First-principles data

monoclinic CdGe2Cl6 (#12) by DD-RSH-CAM+SOC -> calculated band gap 5.0 eV
trigonal SiSn (#156), under biaxial strain of +2.4% in the (10-10) plane, other dimensions fixed by PBEsol -> nearest-neighbor distance averaged over all atoms 2.590 Å, shortest center-to-vertex distance in the Si coordination polyhedron 2.528 Å, distance from Si to its farthest first-shell neighbor 2.660 Å
monoclinic Rb5NaC2O6F2 (#6) by HISS+SOC -> electron band mass 0.62 m_e
SrPdPt2O6 (Cmmm), +3% biaxial strain in the (100) plane by HSE06 -> volume per atom 13 Å^3/atom
monoclinic SOCl2 (#11) by r2SCAN+D3(BJ)-ATM (remark: without LO-TO splitting) -> ω_max(Γ) 1246 cm-1
monoclinic Ag2ZnSiO4 (#7), (001) in-plane biaxial strain of -1.5% by PBEsol -> lowest zone-center optical phonon frequency (negative if imaginary) 38.73 cm-1
trigonal Sn2GeSe3 (#156), (11-20) in-plane biaxial strain of -0.8% by r2SCAN -> lowest zone-center optical phonon frequency (negative if imaginary) 45.64 cm-1
monoclinic KMgCuSe2 (#13) by r2SCAN+SOC -> volume per atom 26 Å^3/atom
HfSnS2Se2 (Cm) by LDA (remark: doubtful: it includes the strain energy of another functional's geometry) -> ΔE_f -0.9 eV/atom
monoclinic MoP2 (#12), P = 9 GPa by HSE06 -> lowest zone-center optical phonon frequency (negative if imaginary) 198.8 cm-1
Cs3SbTe3 (R3m) by HSE06 -> calculated E_g^dir 2.025 eV
cubic Ag3SO4F (#215) by SevenNet-l3i5 (machine-learned potential) -> longitudinal sound speed in the polycrystalline material 3.426 km/s, transverse elastic wave velocity in the polycrystal 0.932 km/s, Debye temperature (elastic) 129.4 K